First-principles data

corundum-type Rh2O3, wavelength: 320
functional: HSE
refractive index at 320 nm on HSE06's bands: 3.31
birefringence at 320 nm on HSE06's bands: 0.139